DFT results

r2SCAN run on Ta at the Σ7 (321)[-111] symmetric tilt grain boundary in bcc Mo, one Mo atom replaced by solute per 0.93 nm² of GB, 3.6 Å from the boundary plane (remark: this method missed its lab check) finished: segregation energy relative to a substitutional site in bulk Mo (negative = favorable segregation) = 0.06 eV